Formula	Space group	Theory	Result
trigonal Cu4Ca2GeSi	P-3m1	r2SCAN	field gradient Vzz (Ca) -1.87 ×10²¹ V/m²; field gradient's asymmetry (Ca) 0.00; quadrupole coupling size (Ca) 1.84 MHz; highest NQR line (Ca) 0.394 MHz; field gradient Vzz (Ge) 5.12 ×10²¹ V/m²; field gradient's asymmetry (Ge) 0.00
monoclinic Eu3B2S6	C2/c	HSE06	calculated least direct gap 1.75 eV
trigonal TcCuKCl6	P-31c	r2SCAN+rVV10	volume 25.9 Å³/atom
Ra2LuPoO6	Fm-3m	r2SCAN	reflectance (450 nm) 9 %; reflectance (550 nm) 14 %; reflectance (633 nm) 17 %; reflectance (650 nm) 17 %
LaGaAl2	Cmcm	r2SCAN	field gradient Vzz (La) 1.49 ×10²¹ V/m²; field gradient's asymmetry (La) 0.74; quadrupole coupling size (La) 7.41 MHz; highest NQR line (La) 1.50 MHz; field gradient Vzz (Ga) -1.46 ×10²¹ V/m²; field gradient's asymmetry (Ga) 0.13
monoclinic ZnLa8Si2	C2/m	r2SCAN	field gradient Vzz (Zn) -2.62 ×10²¹ V/m²; field gradient's asymmetry (Zn) 0.24; quadrupole coupling size (Zn) 7.72 MHz; highest NQR line (Zn) 2.29 MHz; field gradient Vzz (Si) 0.95 ×10²¹ V/m²; field gradient's asymmetry (Si) 0.89
trigonal NiEuIO6	P312	r2SCAN	mean Bader basin volume (Eu) 16.3 Å³; mean Bader basin volume (Ni) 8.4 Å³; mean Bader basin volume (I) 8.4 Å³; mean Bader basin volume (O) 13.7 Å³
rhombohedral perovskite cesium trichlorogermanate	-	r2SCAN+rVV10	mean Bader basin volume (Cs) 39.7 Å³; mean Bader basin volume (Ge) 16.9 Å³; mean Bader basin volume (Cl) 32.4 Å³
monoclinic Ti4Fe2Ba2O13	C2/m	HSE06	sizes of the largest moments within atomic spheres (Fe) 3.94 μB; sizes of the largest moments within atomic spheres (O) 0.11 μB
monoclinic VNa2Cl6	P2_1/c	r2SCAN+U	formation energy -1.61 eV/atom
orthorhombic LiMnF4·H2O	Pnma	r2SCAN+U	mean electron effective mass 4.30 m_e
C5H5AuClNO	P-1	r2SCAN+rVV10	hole mass (at 6° from c) 4.2 m_e; hole mass (at 8° from the normal to the bc plane) 15 m_e
orthorhombic AgKO2	Pmmm	r2SCAN shifted to the HSE06 gap	refractive index at 589 nm (along a) 2.69; refractive index at 589 nm (along b) 1.71; refractive index at 589 nm (along c) 2.43
CdGeAsP	I212121	r2SCAN shifted to the HSE06 gap	refractive index at 589 nm (along a) 4.20; refractive index at 589 nm (along b) 4.17; refractive index at 589 nm (along c) 4.37
Ca4RhN	C2/c	r2SCAN	colour CIELAB (L*) 66; colour CIELAB (a*) 7; colour CIELAB (b*) 4; colour CIELAB (C*) 8
triclinic SrAl2Se4O12	P-1	r2SCAN	distance to the next valence band 0.02 eV